At the DFT (r2SCAN) level, P at the N position (site 3 of 3) in Nb2Ti2CN3 [P4mm] (substituted fraction x = 1/12) shows a density of states within about 0.4 eV of the Fermi energy of 0.450 states/eV per atom.
At the DFT (r2SCAN) level, the (11-20) surface plane of CaSrNF [R3m] (7.2 Å thick) shows a surface energy of 1.06 J/m2.
According to LDA (VWN), a free-standing 2D crystal of MoNb2S6 has a computed energy gap of 0.00 eV.
At the hybrid DFT (HSE06) level, Co3WTi2Ge3 [Amm2] (remark: doubtful: it includes the strain energy of another functional's geometry) shows an E_form of -0.29 eV per atom.
At the r2SCAN+SOC level, W at the Hf position in Al2Cu4HfCa [P-6m2] (substituted fraction x = 1/4) shows a ΔE_sub of 2.25 eV.
Experiment gives SnS (Pnma) a band gap of 1.06 eV (single crystal, 300 K, indirect, XPS and IPES). According to hybrid DFT (HSE06), α-SnS [Pnma] has a computed largest eigenvalue gap in the neighborhood of the Fermi level of 1.343 eV and a computed HOMO-LUMO gap of 1.343 eV.
At the DFT-PBEsol level, the (110) surface plane of Pd2TiHf3 [P4mm] (9.1 Å thick) shows a surface energy of 2.06 J/m2.
According to DFT (r2SCAN), the (100) surface plane of SnScSr [P4/nmm] (7.2 Å thick) has a surface energy of 0.91 J/m2.